Calculated properties

Q: What does ωB97M-V without VV10//ωB97X-D3(BJ) give for gaseous AlPhCl (name: chloro(phenyl)aluminium) (remark: not checked against measurements)?
A: The rotationally averaged electronic polarisability in the static limit is 17.9 Å3.